Q: What does DFT (r2SCAN) give for CuAgGa4 (space group P4/mmm)?
A: The reflectance at a wavelength of 450 nm is 79 %, the reflectance at a wavelength of 550 nm is 76 %, the reflectance at a wavelength of 633 nm is 72 % and the reflectance at a wavelength of 650 nm is 71 %.

Task: estimate the DFT (r2SCAN) result for Ca2InSn2 (space group P4/mbm).
Answer: unscreened intraband plasma energy 3.92 eV, lowest of the three principal unscreened plasma energies 3.02 eV, lowest plasmon frequency 11.95 eV, solar-weighted absorptance of an optically thick sample 44 %, daylight transmittance of a 10 nm film 24 % and hyperbolic window width 0.17 eV

Q: What does DFT (r2SCAN) give for MgCu3Si2 (space group Immm)?
A: The average Bader volume per Mg atom is 5.5 Å³, the average Bader volume per Cu atom is 14.5 Å³ and the average Bader volume per Si atom is 17.3 Å³.

Q: What does r²SCAN+rVV10 give for La₂PuRb₃S₆ (space group C2/m, No. 12)?
A: The electron eff. mass (3° off the (100) normal) is 20 m_0 and the electron mass parallel to the b-axis is 38 m_0.

Task: estimate the DFT (r2SCAN) result for As₂PdRuSr (space group I4̄m2, No. 119).
Answer: unscreened intraband plasma energy 3.76 eV, lowest of the three principal unscreened plasma energies 3.42 eV, lowest plasmon frequency 15.25 eV, solar-weighted absorptance of an optically thick sample 50 %, daylight transmittance of a 10 nm film 36 % and hyperbolic window width 0.00 eV

Task: estimate the hybrid DFT (HSE06) result for Cl₆KRhSr (space group P3̄1c, No. 163).
Answer: calculated smallest direct band-gap energy E_g,dir 3.67 eV and calculated E_g (with SOC) 3.63 eV

Q: What does r²SCAN+rVV10 give for Ba₂SrTe₃ (space group Immm, No. 71)?
A: The modulus of elasticity in shear is 19.8 GPa, the modulus of elasticity is 49.7 GPa, the Poisson ratio (ν) is 0.25, the ρ_calc is 5.01 g/cm3, the bulk modulus B is 33.6 GPa and the universal anisotropy index A^U is 1.4.

Task: estimate the DFT (r2SCAN) result for Ga₂Rh₄Y₃ (space group C2/m, No. 12).
Answer: Y 4d PDOS at E_F (states/eV/Y atom) 0.49, Rh 4d PDOS at E_F (states/eV/Rh atom) 0.34, Ga 4s PDOS at E_F (states/eV/Ga atom) 0.038 and Ga 4p PDOS at E_F (states/eV/Ga atom) 0.47

Task: estimate the DFT (r2SCAN) result for As₃HfY₂ (space group P3̄m1, No. 164).
Answer: Y-site V_zz 0.34 ×10²¹ V/m², quadrupole asymmetry parameter for yttrium 0.00, Hf-site V_zz -3.66 ×10²¹ V/m², quadrupole asymmetry parameter for hafnium 0.00, absolute value of the nuclear quadrupole coupling constant of hafnium 298 MHz and highest NQR transition frequency for Hf 63.9 MHz

Q: What does DFT (r2SCAN) give for BTa₄Te₅ (space group C2/m, No. 12)?
A: The position of the reflectivity dip is 420 nm and the reflectivity at the dip wavelength is 38 %.

Q: What does DFT (r2SCAN) give for Dy₄Ge₆Ir₇ (space group Im3̄m, No. 229)?
A: The enthalpy of formation is -0.96 eV/atom.

Q: What does DFT (r2SCAN) give for AlMg₃Sr₄ (space group P4/mmm, No. 123)?
A: The Al 3p orbital occupancy per atom is 2.9 and the band center ε_3p − E_F of occupied Al states is -1.04 eV.